Within r²SCAN on HSE06 geometries, the silicon-zirconium pair (Si_{Hf}–Zr_{Hf}) in ferroelectric orthorhombic hafnium oxide (charge -1, spin 1/2, about C1 symmetry, nucleus: O with 3 Hf at 2.08 to 2.14 Å, 2.61 Å from the atom with the most spin) (remark: the electron may be partly the host's own) is found to have a ¹⁷O nuclear quadrupole coupling e²Qq/h of -1.22 MHz and a Voronoi spin population of the atom of 0.049 electrons.

F on O's site next to F on O's site in HfSiO4 [I41/amd] (charge +1, spin 1/2, about C2 symmetry, nucleus: O with 1 Si at 1.63 Å and 2 Hf at 2.13 to 2.31 Å, 3.22 Å from the atom with the most spin, mean of 2 alike) was studied in DD-PBE0 on HSE06 geometries (remark: this charge is never the stable one; the sign means little, as η is near 1), where its ¹⁷O nuclear quadrupole coupling e²Qq/h equals -3.04 MHz.